Computed values

1. MgCd4STe4 (space group Cm), neutral Cd vacancy (site 4 of 4), 30-atom cell, from the pure elements: PBE+D3(BJ) (remark: doubtful: it includes the strain energy of another functional's geometry) formation energy 2.87 eV
2. Ni4WTi (space group C2/m), (100) face, thickness t = 7.8 Å: PBE average nearest-neighbor distance 2.532 Å, slab thickness between the outermost nuclei 6.455 Å, shortest interatomic distance d_min 2.512 Å
3. zinc-blende AlP: PBE+D3 (remark: doubtful: it includes the strain energy of another functional's geometry) E_form -0.70 eV/atom [measured: formation enthalpy = -166.5 kJ/mol (single crystal, 298 K)]
4. MoTaS4 (space group P-6m2), neutral vacancy on the sulfur sublattice (next to 3 Mo), 24-atom supercell: PBE+D3(BJ) average nearest-neighbor outward relaxation at the defect site -0.018 Å, maximum host-atom displacement 0.058 Å